wurtzite indium nitride (P63mc, #186) | r²SCAN+D4 | longitudinal sound speed: 5.62 km s⁻¹ | shear wave velocity: 2.86 km s⁻¹ | Θ_D: 383 K [expt.: Debye temperature = 660 K (298 K)]
cubic calcium fluoride | B3LYP | static relative permittivity: 8 [expt.: static permittivity = 6.81 (cubic, single crystal, 300 K)]